1. wurtzite-structure AlN containing 8.33 at.% magnesium and 8.33 at.% silicon relative to total cations, (0001)-oriented film at +2% epitaxial strain, biaxial, one Al40Mg4Si4N48 special quasirandom structure, uniform switching through the hexagonal layered (h-BN-type) phase: r²SCAN+rVV10 volume per cation at the transition state 18.71 Å³, saddle-point c/a ratio 1.354, theoretical band-gap energy (at the transition state) 3.78 eV
2. monoclinic Hf0.5Zr0.5O2 (P21/c) with uncompensated O vacancies on 3.12% of O sites, Hf16Zr16O62 SQS supercell, one configuration, matched to the polar phase's (001) plane at -2% biaxial strain, own lowest-energy orientation: r²SCAN+rVV10 cell volume normalized per cation site 33.50 Å³, in-plane film stress, averaged over the two in-plane directions (tensile > 0) -9.5 GPa